With LAK on r2SCAN geometries, we obtain for an O atom (bonded to 2 In, 1 Ga and 1 Zn at 1.85 to 2.38 Å) in melt-quenched amorphous InGaZnO4 (quench rate 3 K/ps) (quenched sample no. 8, free of defects) (remark: such values missed their lab check; a learned potential made the glass) a ¹⁷O C_Q of -1.65 MHz.